Calculated properties

| crystal | space group | system | functional | remark | magnetic moment [μB/atom] |
|---|---|---|---|---|---|
| CrNbN$_{2}$ | #187 | AFM, alternating (10$\bar{1}$1) planes | PBEsol | doubtful | 0.00 |